{"formula": "In4Ga2Al3Sb3As6", "sg": "Cm", "xc": "RPBE", "remark": "doubtful: it includes the strain energy of another functional's geometry", "mixing energy relative to Ga2AlSbAs2 and In2AlSbAs2 in the P3m1 structure [meV atom⁻¹]": 3.194}